r2SCAN+U+rVV10 predicts that ordered TiI₀.₅Br₀.₅Cl (Pmn2₁, #31) has an energy above hull of 23 meV/atom, a density of 3.68 g/cm³ and a formation energy with spin-orbit coupling of -1.533 eV/atom.